Computed values

We ran HSE06 hybrid DFT on In₂Al₄AsPSb₄ in Cm and found that its energy of mixing ΔE_mix (reference states: InAl₂PSb₂ and InAl₂AsSb₂, both in space group P3m1) is -0.309 meV/atom.